Q: What does r2SCAN meta-GGA give for KTl2TmF6 [P21/c] (remark: 4f levels left out)?
A: The energy above the convex hull is 34 meV atom⁻¹, the mass density is 6.33 g/cm^3 and the energy of formation including the spin-orbit interaction is -3.129 eV/atom.